At the r2SCAN+rVV10 level, an M-phase (P21/c) Hf<sub>0.5</sub>Zr<sub>0.5</sub>O<sub>2</sub> (001) film with 2 layers of metal ions and vacuum on both sides (Hf and Zr in alternate planes, bare) (remark: not checked against measurements; it may have no barrier to the lower form; only metastable) shows a surface stress along the cell's 5.11 Å edge (positive if tensile) of 2.28 N/m, a surface stress perpendicular to the cell's 5.11 Å edge (positive if tensile) of 1.61 N/m and a magnitude of the shear surface stress along the cell's 5.11 Å edge of 1.57 N/m.